Computed values

We ran r²SCAN on an iridium dopant on a copper site in cuprite (Cu2O) (remark: this charge state isn't settled) and found that its shortest Ir–O bond length, q = +1 is 2.02 Å, its Ir dopant offset from the lattice site at q = +1 is 0.01 Å, its shortest Ir–O bond length, q = -2 is 2.05 Å and its Ir dopant offset from the lattice site at q = -2 is 0.06 Å.
When an indium dopant on a hafnium site paired with a tin dopant on a hafnium site in monoclinic HfO2 (charge 0, spin 1/2, about C1 symmetry, nucleus: In with 7 O at 2.10 to 2.38 Å, part of the defect, 2.22 Å from the atom with the most spin) is calculated with HSE06 (remark: a lower, rearranged state exists), the ¹¹⁵In nuclear quadrupole coupling constant is 120 MHz, the EFG asymmetry parameter η is 0.15, the Voronoi spin population of the atom is -0.004 electrons, the local s-channel spin population (PAW-sphere projection) is -0.003 electrons and the p-projected spin magnetization within the atom's PAW sphere is -0.005 electrons.
When the gas-phase reaction WH2Cl3 + H2 → WH3Cl2 + HCl is calculated with transition-state theory with Eckart tunneling on PW6B95-D3(BJ)//ωB97X-D3(BJ) (remark: the same calculation in ωB97M-V missed its lab check on rates; a structure keeps a stray imaginary mode; strong spin-orbit coupling is left out), the log₁₀ of the rate coefficient in cm³ molecule⁻¹ s⁻¹ at 100 °C in the high-pressure limit is -26.7, the log₁₀ of the rate coefficient in cm³ molecule⁻¹ s⁻¹ at 200 °C in the high-pressure limit is -23.7, the log₁₀ of the rate coefficient in cm³ molecule⁻¹ s⁻¹ at 300 °C in the high-pressure limit is -21.8 and the log₁₀ of the rate coefficient in cm³ molecule⁻¹ s⁻¹ at 400 °C in the high-pressure limit is -20.4.
When an O atom (bonded to 3 In and 1 Ga; 2.54 Å from the defect) at interstitial H (charge -1; as H on metal; nearest metals In at 1.8 Å, In at 2.3 Å, Ga at 2.4 Å, Ga at 2.6 Å and Ga at 2.9 Å) in amorphous indium gallium oxide with an atomic In:Ga ratio of 3:1 is calculated with r²SCAN (remark: not checked against measurements; a learned potential made the glass; it may ionize in a larger cell; usually not the lowest form at this charge; without the cell's charged background, about 0.2 eV higher per unit of positive charge; with the core hole its sign may differ), the initial-state chemical shift of the O 1s binding energy from its mean in the defect-free film is -0.23 eV and the defect-induced initial-state shift in the O 1s binding energy of the same atom is -0.21 eV.
When In on Sn's site next to N on O's site in rutile SnO2 (P42/mnm) (charge +4, C1 symmetry, local vibrational mode: the 2nd highest of 4, mainly a stretch of O-N) is calculated with RPBE at r2SCAN's lattice (remark: its lab check passed, but had no case like this), the harmonic frequency ω is 1129 cm-1.
When Mg-doped InAlP2 (P-4m2, 3.12% of In sites substituted, 3.4×10²⁰ cm⁻³) (chemically ordered alloy, periodic neutral impurities, r2SCAN lattice of the undoped host, spin-orbit coupling neglected) is calculated with LAK on r2SCAN geometries (remark: the same calculation in HSE06 missed its lab check), the optical mass m_opt of the pristine host in the rigid-band approximation (RBA) at equivalent hole doping is 0.636 mₑ and the ħω_p (unscreened, undoped host in the RBA, equal hole density) is 0.859 eV.
When H2O(a) → OH(a) + H(a) on Ru(0001) precovered with 1.3 1,5-COD/nm² (1.59 nm² cell, cod: 1,5-cyclooctadiene) is calculated with harmonic transition-state theory on optB88-vdW//rev-vdW-DF2 (remark: the same calculation in rev-vdW-DF2 missed its lab check on clean surfaces' barriers), the base-10 logarithm of the forward reaction rate constant in s⁻¹ at 200 °C is 6.5, the base-10 logarithm of the forward reaction rate constant in s⁻¹ at 300 °C is 7.6, the base-10 logarithm of the forward reaction rate constant in s⁻¹ at 400 °C is 8.3 and the log10(k_rev/s⁻¹) at 300 °C, per site at unit coverages is 3.4.
We ran RPBE on r2SCAN geometries on amorphous Ni60Nb40 with one Ni atom replaced by In (average over sites) (remark: not checked against measurements; a learned potential made the glass; only 2 sites gave a value) and found that its site-substitution energy against elemental bulk In and Ni is 1.30 eV.
When the pre-reaction complex of the gas-phase protolysis TaI5 + HN(CH3)2 → Ta(N(CH3)2)I4 + HI (multiplicity = 1) is calculated with r2SCAN-D4//ωB97X-D3(BJ) (remark: not checked against measurements), the H − H(separated reactants) at 298 K is -96.7 kJ mol⁻¹.
We ran HSE06-D3(BJ)//r2SCAN+rVV10 on the reaction Hf* + 4 F* + 2 NMe3(g) → Hf vacancy + HfF4(NMe3)2(g) at a top Hf atom (originally bonded to 6 F; already out on the surface, 6.3 Å from its lattice site) on fluorinated (-111) surface of monoclinic HfO2 with 18.3 F atoms per nm² (restructured surface, 1.31 nm² supercell) (remark: not checked against measurements; the surface has many rebuilt forms, and lower ones may exist; the surface is metastable, as it has a lower form) and found that its energy change of the overall reaction per etched atom is 0.44 eV.
We ran r²SCAN on a Ga atom (bonded to 4 O; 3.38 Å from the defect) at an O vacancy with two H 4.0 and 5.8 Å away (charge +2; as one H on metal and a hydroxyl; the missing O was bonded to 3 Ga; the metals nearest to the vacant site are Ga at 2.1 Å, Ga at 2.2 Å, Ga at 2.6 Å, Ga at 2.8 Å and Ga at 3.0 Å) in amorphous In-Ga oxide (In:Ga = 1:5) (remark: such values missed their lab check; a learned potential made the glass; includes a lasting rearrangement of the glass) and found that its ⁷¹Ga QCC (C_Q) is 12.2 MHz and its EFG asymmetry parameter η is 0.78.
We ran HSE06 on r2SCAN geometries on an O atom (bonded to 1 In and 3 Zn; 3.19 Å from the defect) at an O vacancy holding one H (charge -1; as H on metal; the missing O was bonded to 4 Zn; nearest metals Zn at 1.7 Å, Zn at 1.7 Å, Zn at 1.9 Å, Zn at 2.3 Å and Zn at 3.2 Å) in amorphous In-Zn oxide (In:Zn = 1:2) (remark: such values missed their lab check; a learned potential made the glass; it may ionize in a larger cell; metals trap two of the electrons, and in HSE06 such forms are almost never as stable as charge +1) and found that its ¹⁷O quadrupolar coupling constant C_Q is -1.86 MHz.
We ran PBEsol (partly with r2SCAN force constants) + T-matrix and Boltzmann transport on interstitial Co in zinc-blende BP (F-43m) (charge +1, 2 unpaired electrons, no free-carrier scattering, 1e20 defects/cm³) (remark: the same calculation in r2SCAN missed its lab check on dopants that give free carriers; leaves out scattering by the defect's spin or reorientation; from a small supercell, whose images affect the defect strongly) and found that its κ_L (300 K, massless defect, IFC perturbation only) is 338 W/(m·K).
When Zr-O bond cleavage in Zr(OH)3-OZr(OH)3 by (COOH)2(aq), with Zr(OH)3-OZr(OH)3 as a model cluster for ZrO2 (3 additional explicit water molecules, 1 M etchant, alternative to the lowest pathway found, incoming group binds to the metal first) is calculated with LC-ωPBE-D3(BJ)/SMD//B3LYP-D4 (remark: this method missed its lab check; the vibrations don't confirm a saddle; the metal has fewer neighbors than in many solids, so may react far more easily than its film; the metal may hold too few waters; ωB97M-V's barriers on metals are below measured ones; forms with a further bridge, which can be much lower, were left out), the overall free-energy barrier ΔG‡ (25 °C, largest climb from the reactants or any earlier minimum) is 47.3 kJ mol⁻¹.
We ran r2SCAN on r2SCAN+rVV10 geometries on an N atom (bonded to 2 C and Ta; one of 4 alike) of intact adsorbed Ta(NMe2)5 on amorphous Al2O3 with 7.2 OH per nm² (coverage 0.45 per nm²) (remark: one small patch, and a learned potential made the glass; the surface is metastable, as it has a lower form; partly dissociated, with a bond stretched by over 18%; at best metastable, as a reacted form is lower; a bond of the surface opens) and found that its ground-state QTAIM charge of N is -1.28 e, its Q_Bader of N (final state, incl. core-hole charge) is -1.20 e, its ΔN_Bader of the adsorbate (core-hole state minus ground state, overestimates charge transfer) is 0.10 and its range (max − min) of N 1s shifts over like atoms in the initial-state approximation is 0.41 eV.
We ran HSE06 on a magnesium interstitial in zincblende ZnS (ground-state configuration along the migration path) (remark: a rival form or path lies close; not checked against measurements) and found that its diagonal component of the isotropic elastic dipole tensor, P_11 = P_22 = P_33 (charge state +2, E_F at VBM, positive for lattice expansion) is 12.3 eV.
When an O atom (bonded to 3 Ga at 1.83 to 2.10 Å) in am-Ga2O3 (defect-free, melt-quenched sample 5) is calculated with LAK on r2SCAN geometries (remark: such values missed their lab check; a learned potential made the glass), the ¹⁷O quadrupolar coupling constant C_Q is 2.58 MHz.
When the RhCl3···PH3 precursor complex on the gas-phase oxidative-addition pathway to RhH(PH2)Cl3 (multiplicity = 1) is calculated with r2SCAN-D4//ωB97X-D3(BJ) (remark: not checked against measurements; a ground state's spin is unsure), the H − H(separated reactants) at 298 K is -188.9 kJ mol⁻¹.
When a hydrogen interstitial in B3 AlSb (+1 charge state, excluding phonon scattering by free carriers) is calculated with r2SCAN + T-matrix and Boltzmann transport (remark: this method missed its lab check on dopants that give free carriers; the defect's scattering is probably a little low; rough, as an atom is too loosely held to be harmonic), the lattice thermal conductivity at room temperature for a defect concentration of 1 × 10¹⁷ cm⁻³ is 62.8 W/(m·K), the lattice component of the thermal conductivity at room temperature with 1 × 10¹⁸ defects per cm³ is 62.2 W/(m·K), the κ_ph (T = 300 K, n_def = 1 × 10¹⁹ cm⁻³) is 57.7 W/(m·K), the κ_ph (T = 300 K, N_def = 1 × 10²⁰ cm⁻³) is 38.3 W/(m·K) and the lattice thermal conductivity at room temperature for a defect concentration of 1 × 10²¹ cm⁻³ is 16.1 W/(m·K).
We ran r²SCAN on interstitial H in amorphous In-Mg oxide (In:Mg = 5:1) (mean over samples, Fermi level at the conduction band minimum, against ½H2) (remark: a learned potential made the glass; the activation energy is too high, to judge by measurements on In-Ga-Zn oxides) and found that its E_f + E_m (lowest formation energy, long-range migration barrier), q = +1 is -0.22 eV.
We ran ωB97M-V//ωB97X-D3(BJ) on an intermediate of the gas-phase ligand exchange NbF5 + Ga(CH3)3 → Nb(CH3)F4 + Ga(CH3)2F (singlet, with both the old and the new bonds) (remark: not checked against measurements) and found that its H − H(separated reactants) at 298 K is -50.0 kJ mol⁻¹.
When the transition state of the gas-phase protolysis B(CH3)3 + CH3C(O)OH → B(CH3)2(OC(CH3)(O)) + CH4 (singlet path) is calculated with ωB97X-D3(BJ), the magnitude of the imaginary vibrational frequency is 1212 cm-1 and the Hirshfeld partial charge summed over the first reactant's atoms is -0.11 e.
We ran HSE06 on antimony on a lattice site paired with selenium on a lattice site in diamond cubic Si (Fd-3m) (most stable geometry for each charge state) (remark: the pair may not be bound) and found that its lowest principal value of the elastic dipole tensor for q = +2, E_F = E_VBM (positive = expansive) is 8.6 eV, its elastic dipole P_mid (intermediate eigenvalue, positive for outward expansion of the crystal), charge +2, E_F = VBM is 8.6 eV and its P_1 in the +2 charge state for E_F = E_v (elastic dipole principal values ordered P_1 ≥ P_2 ≥ P_3, positive for dilatation of the crystal) is 15.8 eV.
When gaseous SrF2 (name: strontium difluoride) is calculated with G0W0@ωB97X-D3(BJ)//ωB97X-D3(BJ) (remark: not checked against measurements), the binding energy of occupied level 2, counted from the highest, with levels of like energy grouped is 12.1 eV, the binding energy of occupied level 3, counted from the highest, with levels of like energy grouped is 12.6 eV and the binding energy of occupied level 4, counted from the highest, with levels of like energy grouped is 32.7 eV.
We ran PW6B95-D3(BJ)//ωB97X-D3(BJ) on the product complex of the gas-phase ligand exchange TiBr4 + Ga(CH3)3 → Ti(CH3)Br3 + Ga(CH3)2Br (singlet) (remark: not checked against measurements) and found that its H − H(separated reactants) at 298 K is -50.4 kJ mol⁻¹.
We ran RPBE//r2SCAN+rVV10 on the reaction Si2H6(g) → SiH3* + SiH3* (dissociative adsorption) at two atoms of one trimer (bare As and bare As) on clean InAs (111)B substrate with the (2×2) surface structure (in-plane supercell area 1.92 nm²) (remark: r2SCAN+rVV10 missed its lab check on barriers) and found that its barrier height referenced to the adsorbed state is 1.52 eV, its transition-state energy relative to the separated reactants is 1.89 eV, its activation energy of the reverse reaction is 1.54 eV and its overall reaction barrier, maximum energy rise from any state to a subsequent state is 1.89 eV.
We ran r2SCAN on HSE06 geometries on a lithium dopant on a zinc site paired with a magnesium dopant on a zinc site in monoclinic indium gallium zinc oxide InGaZnO4 (P2/m) (Ga and Zn ordered in rows, charge 0, spin 1/2, about C1 symmetry, nucleus: Mg with 5 O at 1.97 to 2.17 Å, part of the defect, 4.1 Å from the atom with the most spin) (remark: the isotropic part lacks core polarization) and found that its ²⁵Mg isotropic hyperfine coupling constant is 0.21 MHz and its b(²⁵Mg) = (A∥ − a)/2 is -0.07 MHz.
When the dissociation of adsorbed SiH3Cl into adsorbed SiH3 and adsorbed Cl on the Si-terminated (011) surface of IrSi (b < a < c setting) precovered with 7.6 Si per nm² (slab cell with a surface area of 1.57 nm²) is calculated with rev-vdW-DF2 (remark: this method missed its lab check on clean surfaces' barriers; the surface itself rearranges), the reverse activation energy relative to the separately adsorbed products is 1.45 eV.
When the aqueous cleavage of the Ge-O bond of Ge(GeH3)2(OH)-OGeH3 (a cluster model of germanium's native oxide) by water (3 further explicit waters, in pure water, direct path with no adduct) is calculated with B3LYP-D4/C-PCM (remark: this method missed its lab check), the free energy difference at 25 °C between the two points that fix the ωB97M-V barrier (upper minus lower) is 87.7 kJ mol⁻¹.
We ran B3LYP-D4/C-PCM on the aqueous YF2(H2O)-OY(OH)2(H2O) + HF reaction (Y–O cleavage, Y2O3 cluster model) (3 added explicit waters, c(etchant) = 1 mol/L, via initial addition of the new group to the metal) (remark: this method missed its lab check; the metal has fewer neighbors than in many solids, so may react far more easily than its film; the metal may hold too few waters; ωB97M-V's barriers on metals are below measured ones; forms with a further bridge, which can be much lower, were left out) and found that its free energy difference at 25 °C between the two points that fix the ωB97M-V barrier (upper minus lower) is 24.9 kJ mol⁻¹.
We ran HSE06 on an aluminum dopant on a silicon site paired with a boron dopant on a silicon site in orthorhombic N2 O1 Si2 (Cmc2_1) (charge +1, spin 3/2, about C1 symmetry, nucleus: Si with 1 O at 1.60 Å and 3 N at 1.70 to 1.77 Å, 3.45 Å from the atom with the most spin) (remark: the isotropic part lacks core polarization) and found that its ²⁹Si a_iso is 9.00 MHz and its axial component b of the ²⁹Si hyperfine tensor (A∥ = a + 2b) is 0.20 MHz.
We ran PBEsol on the band of the torsion of OH bonded to Si (one mode per cell) at the reacting site before the step O-HfCl3* + H2Se → O-HfCl2(SeH)* + HCl (earlier: HfCl4 binds at O-H and loses Cl as HCl) on alpha-cristobalite SiO2 (101) surface carrying 4.9 × 10¹⁴ single silanols/cm² (1.6 nm² per periodic cell) (remark: not checked against measurements) and found that its IR intensity per cell with the field normal to the surface is 4.6 km/mol.